DFT results

gaseous CH2Br, name: bromomethyl radical by ωB97X-D3(BJ) -> zero-point vibrational energy 0.610 eV
a-HfO2 with an OH site density of 6.7 sites/nm², reaction O-H* + HfI4 → O-HfI3* + HI at a full inhibitor layer of butanethiol (bound by BuSH + OH* → C4H9S* + H2O; 3.3 per nm²), less one molecule per cell,, at a gas pressure of 10 Pa, in a 1.19 nm² simulation cell by transition-state theory on r²SCAN+rVV10 (remark: not checked against measurements; an unconfirmed saddle; one patch of a glass that a learned potential made; with estimated vibrations) -> Ea(from adsorbed state, 250 °C) in the Arrhenius rate law 0.76 eV, log10 of the prefactor of the reaction from the adsorbed state in s⁻¹ at 250 °C 13.1, common logarithm of the forward reaction rate coefficient (per second, from the adsorbed state) at 250 °C 5.8, log10(k_−1/s⁻¹) for the reverse step at 250 °C 11.4, base-10 logarithm of the reactive sticking coefficient, 250 °C 0.0
bond scission in a free Mo(OH)2 molecule to form Mo(OH) and OH by CCSD(T)//ωB97X-D3(BJ) (remark: not checked against measurements) -> energy required to break the bond at T = 0 K 4.33 eV
Al/Sc-terminated L12 Al3Sc(110) with a flat, clean surface, (1×1) surface cell by LAK + Boltzmann transport (remark: the same calculation in r2SCAN missed its lab check on pure metals) -> complement of the specularity parameter, 1 - p (0 for specular scattering) 0.158, direction-averaged (ρ − ρ_bulk)·d per surface of a thick film 3.92 μΩ cm nm, surface-scattering contribution to the resistivity–thickness product per surface, thick-film limit, current along [001] 3.93 μΩ cm nm, surface-scattering contribution to the resistivity–thickness product per surface, thick-film limit, current along [1-10] 3.90 μΩ cm nm, complement of the specularity parameter, 1 - p, before structural relaxation (0 for specular scattering) 0.176, surface-scattering contribution to the resistivity–thickness product per surface, thick-film limit, for fully diffuse scattering (p = 0) 24.77 μΩ cm nm